HSE06 predicts that lanthanum incorporated on the titanium sublattice in rutile (TiO2) (atoms exchanged with reservoirs of the pure elements) (remark: a hybrid suits this metal reservoir poorly; not checked against measurements) has a formation energy with the Fermi level at midgap of 2.37 eV, a favored charge state for the Fermi level at the gap center of -1 e, a formation energy (charge +1, Fermi level at VBM) of 2.07 eV and a formation energy (charge -1, Fermi level at VBM) of 4.07 eV.

rev-vdW-DF2 with HSE06 band edges gives tungsten incorporated on the gallium sublattice in zinc-blende GaAs (F-43m) (atoms exchanged with reservoirs of the pure elements) (remark: not checked against measurements) a formation energy with the Fermi level at midgap of 3.54 eV and a favored charge state for the Fermi level at the gap center of 1 e.

HSE06 predicts that barium incorporated on the zirconium sublattice in polar orthorhombic ZrO2 (atoms exchanged with reservoirs of the pure elements) (remark: a hybrid suits this metal reservoir poorly; not checked against measurements) has a formation energy with the Fermi level at midgap of 5.83 eV, a favored charge state for the Fermi level at the gap center of -2 e and a formation energy (charge -2, Fermi level at VBM) of 11.36 eV.

rev-vdW-DF2 with HSE06 band edges gives hydrogen incorporated on the oxygen sublattice in alpha-Al2O3 (atoms exchanged with reservoirs of the pure elements) (remark: not checked against measurements) a formation energy with the Fermi level at midgap of 5.48 eV and a favored charge state for the Fermi level at the gap center of 1 e.

r²SCAN with HSE06 band edges gives tantalum incorporated on the scandium sublattice in scandium aluminum nitride ScAl7N8 (Cm) (chemically ordered alloy, elemental reservoirs (Δμi = 0 for all species)) (remark: not checked against measurements) a formation energy with the Fermi level at midgap of 1.74 eV and a favored charge state for the Fermi level at the gap center of 2 e.

HSE06 gives fluorine incorporated on the oxygen sublattice in lead zirconium titanium oxide Pb2ZrTiO6 (R3m) (site 9b, coordination 1 Ti + 1 Zr, d_avg = 2.05 Å, Δμ = 0 relative to the pure elements) (remark: not checked against measurements) a formation energy with the Fermi level at midgap of -1.41 eV, a favored charge state for the Fermi level at the gap center of 1 e, a formation energy (charge +1, Fermi level at VBM) of -3.37 eV and a formation energy (charge 0, Fermi level at VBM) of -0.27 eV.

rev-vdW-DF2 with HSE06 band edges gives hydrogen incorporated on the selenium sublattice in 2H-WSe2 (P6_3/mmc) (atoms exchanged with reservoirs of the pure elements) (remark: not checked against measurements) a formation energy with the Fermi level at midgap of 2.73 eV and a favored charge state for the Fermi level at the gap center of 0.00 e.

HSE06 gives sodium incorporated on the gallium sublattice in β-Ga2O3 (C2/m) (Wyckoff letter i, multiplicity 4, first shell of 6 O, mean neighbour distance 1.99 Å, atoms exchanged with the pure elements) (remark: not checked against measurements) a formation energy with the Fermi level at midgap of 4.42 eV, a favored charge state for the Fermi level at the gap center of -2 e, a formation energy (charge +3, Fermi level at VBM) of 5.01 eV, a formation energy (charge +1, Fermi level at VBM) of 5.70 eV, a formation energy (charge -1, Fermi level at VBM) of 7.20 eV and a formation energy (charge -2, Fermi level at VBM) of 8.65 eV.

rev-vdW-DF2 with HSE06 band edges predicts that a silicon interstitial in cubic Y2O3 (Ia-3) (atoms exchanged with reservoirs of the pure elements) (remark: a lower state may be missing; an unsure finite-size correction; not checked against measurements) has a formation energy with the Fermi level at midgap of 1.24 eV and a favored charge state for the Fermi level at the gap center of 4 e.

HSE06 gives rhodium incorporated on the tungsten sublattice in tungstenite (WS2) (P6_3/mmc) (atoms exchanged with reservoirs of the pure elements) (remark: a hybrid suits this metal reservoir poorly; not checked against measurements) a formation energy with the Fermi level at midgap of 3.59 eV, a favored charge state for the Fermi level at the gap center of -1 e, a formation energy (charge +1, Fermi level at VBM) of 3.65 eV, a formation energy (charge 0, Fermi level at VBM) of 3.68 eV and a formation energy (charge -1, Fermi level at VBM) of 4.38 eV.

HSE06 gives manganese incorporated on the silicon sublattice in beta-SiC (atoms exchanged with reservoirs of the pure elements) (remark: a hybrid suits this metal reservoir poorly; not checked against measurements) a formation energy with the Fermi level at midgap of 3.11 eV, a favored charge state for the Fermi level at the gap center of 1 e, a formation energy (charge +1, Fermi level at VBM) of 2.00 eV, a formation energy (charge 0, Fermi level at VBM) of 3.14 eV, a formation energy (charge -1, Fermi level at VBM) of 4.77 eV and a formation energy (charge -2, Fermi level at VBM) of 6.91 eV.

rev-vdW-DF2 with HSE06 band edges predicts that carbon incorporated on the selenium sublattice in alpha-As2Se3 (Wyckoff site 4e with 2 As neighbors at an average distance of 2.41 Å, chemical potentials set to those of the pure elements) (remark: a lower state may be missing; not checked against measurements) has a formation energy with the Fermi level at midgap of 3.08 eV and a favored charge state for the Fermi level at the gap center of 0.00 e.